Calculated properties

## bare amorphous InGaZnO4, surface Zn atom (bonded to 3 O, and to N of the adsorbate; 1.1 Å below the adsorbate-free surface's top heavy atom) beside reacted ZrCp(NMe2)3 (split into C9H17N2Zr (on O and Zn) and C2H6N (on Ga)), coverage 0.86 per nm²
HSE06 ΔSCF on r2SCAN+rVV10 geometries results
remark: its lab check passed, but had no case like this; one small patch, and a learned potential made the glass; its calibration, in a metal, may not carry over; other products may be lower
Zn 2p3/2 XPS peak position on a binding-energy scale zeroed at the adsorbate-free surface's vacuum level and calibrated with one measured line: 1027.63 eV

## hydroxylated (0001) slab of wurtzite ZnO (bridging OH: 5.6 nm⁻²), surface Zn atom (bonded to 3 O, and to Cl of the adsorbate; 1.3 Å below the adsorbate-free surface's top heavy atom) beside intact adsorbed MoO2Cl2, 0.92 nm⁻² coverage
PBEsol ΔSCF on r2SCAN+rVV10 geometries results
remark: its lab check passed, but had no case like this; the slab has an unscreened polarization field; partly dissociated, with a bond stretched by over 18%; the slab's own field lowers the top's lines by roughly 0.2 eV against the substrate's; its calibration, in a metal, may not carry over; a bond of the surface opens
Zn 2p3/2 XPS peak position on a binding-energy scale zeroed at the adsorbate-free surface's vacuum level and calibrated with one measured line: 1024.41 eV